First-principles data

r²SCAN ΔSCF run on alpha-quartz SiO2, Li–N complex (Li_i–N_O), charge 0, atom: Li with 1 N at 1.93 Å, 3 O at 2.00 to 2.02 Å and 2 Si at 2.52 to 2.60 Å, part of the defect (remark: such values missed their lab check, which had only other elements) finished: Li 1s XPS chemical shift vs. interstitial Li (q = +1) = -1.98 eV, initial-state contribution to the Li 1s core-level shift relative to interstitial Li in charge state +1 = -1.76 eV, final-state contribution to the Li 1s core-level shift relative to interstitial Li in charge state +1 = -0.22 eV